Calculated properties

Within RPBE at r2SCAN's lattice, the complex formed by scandium incorporated on the silicon sublattice and sulfur incorporated on the carbon sublattice in 4H-SiC (4H polytype, charge +1, C3v symmetry, atom: the defect's S, with 3 Si and 1 Sc as neighbours) is found to have an Einstein wavenumber ν̃_E in the stiffest direction with the remaining atoms held fixed of 398 1/cm.

The complex formed by oxygen incorporated on the nitrogen sublattice and carbon incorporated on the nitrogen sublattice in wurtzite AlN (charge 0, Cs symmetry, atom: the defect's C, with 4 Al as neighbours) was studied in RPBE at r2SCAN's lattice, where its Einstein wavenumber ν̃_E in the stiffest direction with the remaining atoms held fixed equals 780 1/cm.

Within r²SCAN, the complex formed by a substitutional boron impurity and a substitutional aluminum impurity in diamond (C) (charge -1, C3v symmetry, atom: the defect's B, with 3 C and 1 Al as neighbours) is found to have an Einstein wavenumber ν̃_E in the stiffest direction with the remaining atoms held fixed of 1038 1/cm, a second-highest vibrational wavenumber from the single-atom partial Hessian (all other atoms frozen) of 1037 1/cm and a lowest vibrational wavenumber from the single-atom partial Hessian (all other atoms frozen) of 980 1/cm.